Calculated properties

At the PET-OMAD-S (machine-learned potential) level, pyrite-type GeN2 shows a longitudinal acoustic velocity (polycrystalline average) of 9.120 km/s, a polycrystalline transverse sound velocity of 5.972 km/s and a Debye characteristic temperature from elastic data of 952.3 K. According to HSE12s, MgSbAs [I212121] has a longitudinal acoustic velocity (polycrystalline average) of 3.640 km/s, a polycrystalline transverse sound velocity of 2.024 km/s and a Debye characteristic temperature from elastic data of 223.2 K. At the PET-OMAD-S (machine-learned potential) level, HfZr3CN3 [Pm-3m] shows a longitudinal acoustic velocity (polycrystalline average) of 6.987 km/s, a polycrystalline transverse sound velocity of 4.071 km/s and a Debye characteristic temperature from elastic data of 589.0 K. According to GGA-PBEsol, Zr5Cr [Cmmm] (remark: doubtful: it relaxed to a cell whose proportions differ from the given one's by over 8%) has a longitudinal acoustic velocity (polycrystalline average) of 4.673 km/s, a polycrystalline transverse sound velocity of 2.239 km/s and a Debye characteristic temperature from elastic data of 274.4 K.